When a carbon-on-oxygen substitution complexed with a nitrogen-on-oxygen substitution in m-zirconium oxide (charge 0, spin 1/2, on the O site with 4 Zr at a mean 2.21 Å and the O site with 3 Zr at a mean 2.09 Å, about C1 symmetry, nucleus: Zr with 5 O at 2.05 to 2.20 Å, 1 N at 2.11 Å and 1 C at 2.17 Å, 2.11 Å from the atom with the most spin) is calculated with PBEsol on HSE06 geometries (remark: this charge is never the stable one; the sign means little, as η is near 1), the quadrupole coupling eQVzz/h of ⁹¹Zr is -27.8 MHz.

We ran r2SCAN on HSE06 geometries on a silicon-on-hafnium substitution complexed with a vacancy on the oxygen sublattice in ordered Hf0.5Zr0.5O2 (space group Pc, No. 7) (polar orthorhombic phase, Hf and Zr in alternate (001) planes, charge +1, spin 1/2, on the O site with 2 Hf and 2 Zr at a mean 2.19 Å, about C1 symmetry, nucleus: Zr with 6 O at 2.06 to 2.27 Å, 3.4 Å from the atom with the most spin) (remark: not checked against measurements; this charge is never the stable one) and found that its quadrupole coupling eQVzz/h of ⁹¹Zr is 48.7 MHz.

We ran r2SCAN on HSE06 geometries on a lanthanum-on-zirconium substitution complexed with a hydrogen interstitial defect in zircon-type ZrSiO4 (charge +2, spin 1, about C1 symmetry, nucleus: Zr with 8 O at 2.05 to 2.31 Å, 8.31 Å from the atom with the most spin) (remark: the defect's images may have set the spin's place) and found that its quadrupole coupling eQVzz/h of ⁹¹Zr is -27.7 MHz and its net spin on the atom (in its Voronoi cell) is -0.013 electrons.